{"formula": "Mn3Co2", "case": "(001) film, about 9 Å thick ({11-21} on the underlying hexagonal axes)", "xc": "GGA-PBEsol", "remark": "doubtful", "vacuum work function [eV]": 4.47}
{"formula": "rhombohedral Pt2PdIn4 intermetallic", "sg": "R-3m", "case": "(10-11) facet, d_slab = 3.6 Å", "xc": "r²SCAN", "vacuum work function [eV]": 4.05}
{"formula": "orthorhombic TiTaNbMo6 intermetallic", "sg": "Fmm2", "case": "(1 0 0) facet, d_slab = 9.1 Å", "xc": "HSE", "vacuum work function [eV]": 4.66}
{"formula": "trigonal Ir2Co3Ag intermetallic", "sg": "P3m1", "case": "(11-20) facet, d_slab = 4.0 Å", "xc": "GGA-PBEsol", "vacuum work function [eV]": 4.65}
{"formula": "cubic tantalum silicide TaSi (0 0 1) surface", "sg": "P213", "case": "d_slab = 5.0 Å", "xc": "GGA-PBEsol", "vacuum work function [eV]": 4.05}
{"formula": "Sc4RhPd2Ag", "sg": "R-3m", "case": "(10-10) surface, 4.0 Å film", "xc": "r²SCAN", "vacuum work function [eV]": 3.20}
{"formula": "tetragonal Sc5Co4Ga intermetallic", "sg": "P4/mmm", "case": "(1 0 1) facet, d_slab = 9.2 Å", "xc": "r²SCAN", "remark": "doubtful", "vacuum work function [eV]": 3.64}
{"formula": "monoclinic niobium tungsten molybdenum sulfide NbW2MoS8", "sg": "Pm", "case": "free-standing 2D crystal, thickness of 2 layers", "xc": "r²SCAN+D3(BJ)", "vacuum work function [eV]": 6.00}
{"formula": "rhombohedral CoCuAl5 intermetallic", "sg": "R3m", "case": "(11-20) facet, d_slab = 7.0 Å", "xc": "optPBE-vdW", "vacuum work function [eV]": 4.31}
{"formula": "Pt5Ag6 intermetallic", "case": "(100) slab, slab thickness ca. 9 Å, Miller indices {211} referred to the underlying cubic lattice", "xc": "HSE", "remark": "doubtful", "vacuum work function [eV]": 5.24}
{"formula": "cubic TaCoNiAl intermetallic", "sg": "F-43m", "case": "(1 1 0) facet, d_slab = 8.3 Å", "xc": "SOGGA", "vacuum work function [eV]": 4.48}
{"formula": "hexagonal manganese zinc gallium carbide Mn4ZnGaC2 (11-20) surface", "sg": "P-6m2", "case": "d_slab = 5.7 Å", "xc": "r²SCAN", "remark": "doubtful", "vacuum work function [eV]": 4.09}
{"formula": "ZrTiSe2Te2", "case": "P at the Te position (site 4 of 4) in a sheet, on 1 of 12 sublattice sites", "xc": "HISS", "vacuum work function [eV]": 5.62}
{"formula": "Ag2Zn2Sn", "sg": "P4/mbm", "case": "(100) surface, 7.8 Å film", "xc": "vdW-DF3-opt1", "vacuum work function [eV]": 4.50}
{"formula": "orthorhombic Ti2MoAl3 intermetallic", "sg": "Cmmm", "case": "(1 0 0) facet, d_slab = 8.1 Å", "xc": "HSE", "vacuum work function [eV]": 4.19}
{"formula": "monoclinic TaMo3S4Se4", "sg": "Pm", "case": "free-standing 2D crystal, number of layers: 1", "xc": "rVV10", "remark": "doubtful", "vacuum work function [eV]": 5.51}
{"formula": "LaPtGa3", "sg": "I4mm", "case": "(100) surface, 8.7 Å film", "xc": "GGA-PBEsol", "vacuum work function [eV]": 4.03}
{"formula": "tetragonal Ag3In intermetallic", "sg": "I4/mmm", "case": "(1 0 0) facet, d_slab = 4.2 Å", "xc": "r²SCAN", "vacuum work function [eV]": 4.19}
{"formula": "monoclinic chromium hafnium carbide Cr2Hf2C3 (0 0 1) surface", "sg": "C2/m", "case": "d_slab = 4.8 Å", "xc": "HSE", "remark": "doubtful", "vacuum work function [eV]": 3.92}
{"formula": "hexagonal Zr3PtPd2Al3 intermetallic", "sg": "P-62m", "case": "(10-10) facet, d_slab = 11.9 Å", "xc": "HSE", "vacuum work function [eV]": 3.60}
{"formula": "Sr2AgAl", "sg": "P21/m", "case": "(010) surface, 4.7 Å film", "xc": "HSE", "vacuum work function [eV]": 2.64}
{"formula": "palladium niobium telluride PdNb2Te6", "case": "Mo at the Nb position in a sheet, on 1 of 6 sublattice sites", "xc": "rev-vdW-DF2", "vacuum work function [eV]": 4.60}
{"formula": "monoclinic tantalum niobium phosphide TaNbP2 (0 1 0) surface", "sg": "Pc", "case": "d_slab = 4.7 Å", "xc": "HSE", "remark": "doubtful", "vacuum work function [eV]": 4.57}
{"formula": "orthorhombic magnesium iridium phosphide MgIrP (1 0 0) surface", "sg": "Pnma", "case": "d_slab = 9.5 Å", "xc": "MGGAC", "vacuum work function [eV]": 4.54}